First-principles data

* Ni(CH3CH(CH2)NCHCHNCH(CH3)CH3) adsorbed on Al-terminated NiAl(100): rev-vdW-DF2 longest C-N bond length within the adsorbate 1.51 Å